Computed values

Q: What does PET-MAD-S 1.6 (machine-learned potential) give for a substitutional lithium impurity at the magnesium site in tetragonal Rh<sub>2</sub>Mg<sub>2</sub>Sr (I4/mmm) (1/10 substitution)?
A: The substitution energy E<sub>sub</sub> is 0.81 eV.

Task: estimate the DFT (r2SCAN) result for Zn substituting for Cu in RbCu4Se3 (P4/mmm) (1 in 16).
Answer: substitution energy E<sub>sub</sub> -0.72 eV

Q: What does WC give for a substitutional germanium impurity at the silicon site in tetragonal RuMnCaSi<sub>2</sub> (I-4m2) (1/10 substitution) (remark: doubtful: it includes the strain energy of another functional's geometry)?
A: The substitution energy E<sub>sub</sub> is 0.36 eV.

Q: What does PET-OMat-S (machine-learned potential) give for a substitutional gallium impurity at the antimony site in famatinite Cu<sub>3</sub>SbS<sub>4</sub> (1/4 substitution)?
A: The substitution energy E<sub>sub</sub> is -1.43 eV.

Q: What does hybrid DFT (HSE06) give for a substitutional zinc impurity at the copper site in hexagonal CuAuZr (P-6m2) (1/12 substitution) (remark: doubtful: it includes the strain energy of another functional's geometry)?
A: The substitution energy E<sub>sub</sub> is -0.46 eV.

Task: estimate the r2SCAN+D3(BJ) result for O substituting for S (site 1 of 4) in Hf4S4Se3Te (P3m1) (1 in 12) (remark: doubtful).
Answer: substitution energy E<sub>sub</sub> -2.05 eV

Task: estimate the DFT-PBEsol result for a substitutional titanium impurity at the germanium site in alpha-germanium telluride (R3m) (1/16 substitution).
Answer: substitution energy E<sub>sub</sub> -0.22 eV

Task: estimate the hybrid DFT (HSE06) result for a substitutional titanium impurity at the aluminum site in hexagonal aluminum diboride (P6/mmm) (1/24 substitution) (remark: doubtful).
Answer: substitution energy E<sub>sub</sub> -2.80 eV

Task: estimate the DFT-PBEsol result for a substitutional fluorine impurity at the oxygen site in rhombohedral RuSrBa<sub>2</sub>O<sub>6</sub> (R-3) (1/18 substitution) (remark: not the ground state).
Answer: substitution energy E<sub>sub</sub> -2.16 eV

Task: estimate the PET-OMAD-S (machine-learned potential) result for a substitutional antimony impurity at the germanium site in tetragonal V<sub>2</sub>Ta<sub>2</sub>GeSi (P4mm) (1/4 substitution).
Answer: substitution energy E<sub>sub</sub> 1.48 eV

Q: What does MACE-MPA-0 (machine-learned potential) give for a substitutional sulfur impurity at the selenium site (site 2 of 3) in trigonal MoTiSe<sub>3</sub>Te (P3m1) (1/12 substitution) (remark: doubtful: it includes the strain energy of another functional's geometry)?
A: The substitution energy E<sub>sub</sub> is -0.11 eV.

Q: What does SevenNet-l3i5 (machine-learned potential) give for Sc substituting for Ti in HfTiMoSi6 (P2) (1 in 4)?
A: The substitution energy E<sub>sub</sub> is 0.31 eV.